We ran HSE12s on Ag8Ga (I4/mmm) and found that its theoretical bandgap energy is 0.00 eV. When the (001) surface of RaAg2SiSe4 (I222) (8.4 Å film) is calculated with HSE06, the theoretical bandgap energy is 2.57 eV. When a neutral F interstitial in TlCuSe (P4/nmm) (24-atom cell, from the pure elements) is calculated with PET-MAD-S 1.6 (machine-learned potential) (remark: doubtful: it includes the strain energy of another functional's geometry), the formation energy is -3.14 eV. We ran r2SCAN+D3(BJ) on a two-dimensional crystal of YbOBr (P4/nmm) (1L nanosheet) and found that its workfunction is 7.10 eV.